Computed values

We ran r2SCAN on the (110) surface of HfPdCu (P4/mmm) (4.7 Å film) and found that its density of electronic states g(E) within roughly 0.2 eV on either side of the Fermi level is 0.663 states/eV per atom. We ran r2SCAN on a (111) film of IrRh3 (about 11 Å thick, with Pt for the outermost Ir) and found that its density of electronic states g(E) within roughly 0.2 eV on either side of the Fermi level is 1.285 states/eV per atom. We ran AM05 on the Au2LaMgZn2 (10-10) surface (P-3m1) (3.9 Å thin film) and found that its density of electronic states g(E) within roughly 0.2 eV on either side of the Fermi level is 0.506 states/eV per atom. We ran r2SCAN on the Ga2PdSr (11-20) surface (R-3m) (6.5 Å thin film) and found that its density of electronic states g(E) within roughly 0.2 eV on either side of the Fermi level is 0.790 states/eV per atom. When the Cu2NiSr (10-10) surface (R-3m) (7.1 Å thin film) is calculated with r2SCAN, the density of electronic states g(E) within roughly 0.2 eV on either side of the Fermi level is 0.541 states/eV per atom. When the (110) surface of MgLa2Al (P4/mmm) (10.7 Å film) is calculated with LDA (remark: doubtful: the cells may differ in a second way, such as a distortion that only some of them made, so their differences needn't come from the stated change), the density of electronic states g(E) within roughly 0.2 eV on either side of the Fermi level is 1.210 states/eV per atom. We ran PBEsol on the AgCoCu4 (110) surface (P4mm) (3.7 Å thin film) and found that its density of electronic states g(E) within roughly 0.2 eV on either side of the Fermi level is 0.543 states/eV per atom and its maximum spin magnetic moment on a single atom is 1.849 Bohr magnetons. We ran r2SCAN on the Al2Mo3Ti3 (10-10) surface (R32) (8.1 Å thin film) and found that its density of electronic states g(E) within roughly 0.2 eV on either side of the Fermi level is 0.928 states/eV per atom. When the Al4Ir2RhTi (11-20) surface (R-3m) (6.4 Å thin film) is calculated with PBEsol (remark: not the ground state), the density of electronic states g(E) within roughly 0.2 eV on either side of the Fermi level is 0.665 states/eV per atom and the maximum spin magnetic moment on a single atom is 0.000 Bohr magnetons. We ran HSEsol on CoNi2Se4 (C2/m) and found that its density of electronic states g(E) within roughly 0.2 eV on either side of the Fermi level is 0.420 states/eV per atom. We ran HSE12s on the (10-10) surface of MoPd2Au2 (P-3m1) (7.2 Å film) and found that its density of electronic states g(E) within roughly 0.2 eV on either side of the Fermi level is 0.499 states/eV per atom. We ran PBEsol on the (10-10) surface of CrNi5 (P-62m) (14.7 Å film) and found that its density of electronic states g(E) within roughly 0.2 eV on either side of the Fermi level is 1.497 states/eV per atom, its spin polarisation in the vicinity of the Fermi level is 7.04 % and its maximum spin magnetic moment on a single atom is 1.076 Bohr magnetons. We ran r2SCAN on the AgNi3SbSn2 (010) surface (Cm) (10.3 Å thin film) and found that its density of electronic states g(E) within roughly 0.2 eV on either side of the Fermi level is 0.603 states/eV per atom. We ran sX-LDA on As2HfLa (R-3m) and found that its density of electronic states g(E) within roughly 0.2 eV on either side of the Fermi level is 0.364 states/eV per atom and its average vF is 6.887 10⁵ m/s. We ran r2SCAN on the AuIrTi (100) surface (C2/m) (13.1 Å thin film) and found that its density of electronic states g(E) within roughly 0.2 eV on either side of the Fermi level is 0.779 states/eV per atom. When LaRhGa (P4/nmm) is calculated with LDA, the density of electronic states g(E) within roughly 0.2 eV on either side of the Fermi level is 0.778 states/eV per atom. When AuIn4Sb (R-3m) is calculated with HSE12s, the density of electronic states g(E) within roughly 0.2 eV on either side of the Fermi level is 0.358 states/eV per atom. When a sheet of CrMnSe4 (P2/m) (1 layer) is calculated with HSE06, the density of electronic states g(E) within roughly 0.2 eV on either side of the Fermi level is 0.208 states/eV per atom, the spin polarisation in the vicinity of the Fermi level is 44.76 % and the maximum spin magnetic moment on a single atom is 3.592 Bohr magnetons. We ran HSEsol on the NiRu (11-20) surface (P3m1) (6.6 Å thin film) and found that its density of electronic states g(E) within roughly 0.2 eV on either side of the Fermi level is 0.866 states/eV per atom. We ran r2SCAN on a (100) slab of Au2BaMgZn (thickness of about 9 Å, with substitution of the outermost Au by Cd) and found that its density of electronic states g(E) within roughly 0.2 eV on either side of the Fermi level is 0.639 states/eV per atom. We ran r2SCAN on the (101) surface of CaSc4Zn5 (P4/mmm) (13.2 Å film) and found that its density of electronic states g(E) within roughly 0.2 eV on either side of the Fermi level is 0.848 states/eV per atom. When Rh3Co7 (Amm2) is calculated with PBEsol, the density of electronic states g(E) within roughly 0.2 eV on either side of the Fermi level is 1.131 states/eV per atom, the spin polarisation in the vicinity of the Fermi level is -17.22 %, the modulus of rigidity (Hill average) is 117.2 GPa, the Young's modulus E in the Hill approximation is 302.0 GPa, the maximum spin magnetic moment on a single atom is 1.790 Bohr magnetons and the Poisson's ratio from the Hill-averaged bulk and shear moduli is 0.288. We ran r2SCAN+rVV10 on Ti2C (dititanium carbide) (P-3m1) and found that its density of electronic states g(E) within roughly 0.2 eV on either side of the Fermi level is 0.702 states/eV per atom and its average vF is 2.716 10⁵ m/s. We ran HSE06 on the (101) surface of BaLa4 (I4/mmm) (11.0 Å film) and found that its density of electronic states g(E) within roughly 0.2 eV on either side of the Fermi level is 1.370 states/eV per atom.